| formula | space group | system | experiment | functional | remark | result |
|---|---|---|---|---|---|---|
| Ta2MoWS8 | - | 2D slab | - | SCAN | - | theoretical band gap 0.00 eV |
| Nb2GaC | P63/mmc | (10-10) surface, 13.4 Å film | - | MACE-MPA-0 (machine-learned potential) | - | surface energy 2.33 J/m² |
| rutile germanium dioxide | P42/mnm, tetragonal | (100) surface plane, 11.0 Å slab | bulk GeO2 (rutile, P42/mnm): band gap = 4.68 eV | HSE06@PBE | - | theoretical band gap 4.04 eV |
| Ag2GaAlSe4 | I-4, tetragonal | neutral missing silver atom (V_{Ag}) (site 2 of 2), pure-element reservoirs, 32-atom supercell | - | PBE+D3(BJ) | doubtful: it includes the strain energy of another functional's geometry | formation energy 0.40 eV |
| rhombohedral indium oxide | - | (0001) surface plane, 7.3 Å slab | - | MACE-MPA-0+D3(BJ) (machine-learned potential) | - | surface energy 1.38 J/m² |
| RuPd2NiSi8 | Cm, monoclinic | - | - | DFT-PBE | - | formation energy -0.24 eV per atom |
| Sn2S3Se | Imm2, orthorhombic | - | - | DFT-PBEsol | - | lattice constant a 7.349 Å; lattice constant b 7.465 Å; lattice constant c 10.45 Å |
| AlSb | - | (110) film, about 9 Å thick, with P for the outermost Sb | - | SCAN | - | electron affinity 4.24 eV |